compound & symmetry & case & method & result \\
\hline
Co2PtPdO4 & C2/m & - & PET-OMat-S (machine-learned potential) & arithmetic mean of the Voigt and Reuss shear moduli 93.46 GPa; modulus of elasticity (Hill average) 240.4 GPa \\
Li4Au2AlPb & R3m & - & PET-OMAD-S (machine-learned potential) & arithmetic mean of the Voigt and Reuss shear moduli 21.27 GPa; modulus of elasticity (Hill average) 56.87 GPa; C11 106.8 GPa; C12 39.26 GPa; C13 32.92 GPa; C33 100.6 GPa \\
GeSi2N4 & Pm & -2.4% equibiaxial strain in (100) & HSE06@PBE & theoretical minimum direct band gap 5.098 eV \\
CuAuRb2O2 & C2/m & - & PBEsol & frequency of the lowest Γ-point optical mode (negative values denote imaginary frequencies) 36.00 cm-1 \\
Al2GaSb2As & P3m1 & (10-10) biaxial strain, ε∥ = +3%, ε⊥ = 0 & PBE & mean NN distance 2.626 Å; minimum first-shell coordination distance d_min of Sb 2.687 Å; maximum first-shell bond length around antimony 2.765 Å \\
Sb2Se3 & Pnma & - & revTPSS & mh* (harmonic average over directions) 0.434 m₀ \\
Zr2SrPbO6 & P4/mmm & - & PBE & a 4.178 Å; c lattice constant 8.361 Å; crystal density 6.523 g/cm3; mean NN distance 2.257 Å; minimum first-shell coordination distance d_min of Zr 2.081 Å; maximum first-shell bond length around zirconium 2.100 Å \\
HfZrCN & R3m & -2.25% biaxial strain in the (0001) plane, other dimensions held & PET-OMAD-S (machine-learned potential) & E(ε) − E(0) 22.21 meV/atom; mean in-plane stress (negative in compression) -13.88 GPa \\